{"compound": "reaction (CH3)2NNH2* → N(CH3)2* + NH2* on Ir(111) precovered with 1.9 (MeCp) per nm²", "system": "supercell area of 1.61 nm²", "method": "harmonic transition-state theory on optB88-vdW//rev-vdW-DF2", "remark": "the same calculation in rev-vdW-DF2 missed its lab check on clean surfaces' barriers; any barrier to entering the layer is left out; may be too fast, as any rise to the separated fragments isn't counted", "log10 of the reactive sticking probability at 300 °C, assuming no blocking by the layer": 0.0}
{"compound": "α-alumina", "system": "complex formed by Y incorporated on the Al sublattice and Zr incorporated on the Al sublattice (Y_Al–Zr_Al), charge -1, spin 1, about C1 symmetry, nucleus: O with 2 Al at 1.74 to 1.83 Å, 1 Zr at 2.10 Å and 1 Y at 2.21 Å, 2.1 Å from the atom with the most spin", "method": "HSE06", "a_iso(¹⁷O) [MHz]": 3.66, "electron–nuclear dipolar coupling constant T for ¹⁷O (A∥ = A_iso + 2T) [MHz]": 1.68, "¹⁷O nuclear quadrupole coupling e²Qq/h [MHz]": -2.17, "η": 0.70, "Voronoi atomic spin population ρ [electrons]": 0.099, "PAW-sphere s spin population of the atom [electrons]": -0.001}
{"compound": "diamond cubic silicon", "system": "complex formed by substitutional Al and substitutional Se (Al_Si–Se_Si), charge 0, spin 1/2, about C3v symmetry, nucleus: Al with 3 Si at 2.41 Å and 1 Se at 2.55 Å, part of the defect, 4.04 Å from the atom with the most spin", "method": "DD-PBE0 on HSE06 geometries", "remark": "probably depends on the cell's size; the isotropic part lacks core polarization", "isotropic ²⁷Al HFCC [MHz]": 2.18, "b(²⁷Al) = (A_∥ − A_iso)/2 [MHz]": 2.10}
{"compound": "[Y(C2H5O7P2)(H2O)6] dissolved in water", "system": "square antiprismatic, singlet, ligand bound by 2 phosphoryl O, protonated at alcohol O and phosphoryl O; ligand, in any protonation state: 1-hydroxyethane-1,1-diphosphonate", "method": "ωB97M-V/SMD//B3LYP-D4 with no outer waters", "E(HOMO) [eV]": -9.501, "E(LUMO) (may correspond to a diffuse state) [eV]": 0.449, "gas-to-solution transfer energy (continuum solvent model) [kJ/mol]": -493.0, "dipole moment [D]": 37.76}
{"compound": "reaction [Ru(H2O)6]²⁺(aq) + Br⁻(aq) ⇌ [RuBr(H2O)5]⁺(aq) + H2O", "method": "ωB97M-V/SMD//B3LYP-D4 with 12 explicit outer waters plus a DLPNO-CCSD(T) correction found without them", "remark": "the same calculation in ωB97M-V/SMD missed its lab check; the method's mean absolute error on like measurements is 2.3 log units; a structure keeps a stray imaginary mode", "binding constant expressed as log10 K at 25 °C": 2.2}
{"compound": "Al2O3 film on the GaN(0001) substrate", "system": "Ga atom (bonded to 4 N at 1.92 to 2.10 Å; 4.6 Å from the defect's centre; 1.5 Å into the GaN from the interface at the Ga face (0001) of GaN) at a Ga vacancy (charge -3; 6.1 Å into the GaN from the interface at the Ga face (0001) of GaN) in a stack", "method": "PBEsol ΔSCF on HSE06 geometries", "remark": "atoms' shifts narrowly missed their lab check; one small model of the interface; the glass has partly ordered", "Ga 2p BE shift vs. the same atom without the defect [eV]": -1.13, "initial-state component of the Ga 2p CLS vs. the same atom in the defect-free cell [eV]": -0.98, "final-state component of the Ga 2p CLS vs. the same atom in the defect-free cell [eV]": -0.15}
{"compound": "isolated Mg atom adsorbed at the B-type ledge of Ag(111) (triangular microfacet geometry)", "method": "transition-state theory on RPBE with r2SCAN+rVV10's prefactor", "remark": "the same calculation in r2SCAN+rVV10 missed its lab check on barriers; the prefactor is assumed, and may be tenfold off; only a scale, as the barrier is under 3 kT", "k_ex,down per path (T = 25 °C) [s⁻¹]": 1.6e+11, "k_ex,down per path (T = 100 °C) [s⁻¹]": 2.7e+11, "k_ex,down per path (T = 250 °C) [s⁻¹]": 4.8e+11, "k_ex,down per path (T = 400 °C) [s⁻¹]": 6.7e+11}
{"compound": "monoclinic (P21/c) Hf0.5Zr0.5O2 with Mg on 6.25% of the cation sites and W on 6.25% of the cation sites", "system": "stress-free, one quasi-random Hf14Zr14Mg2W2O64 cell", "method": "r2SCAN+rVV10", "average low-frequency dielectric constant at constant strain": 19.5, "lowest principal static dielectric constant at constant strain": 15.8, "median principal value of the static relative permittivity tensor, constant strain": 20.7, "greatest principal value of the static relative permittivity tensor at zero strain change": 22.1}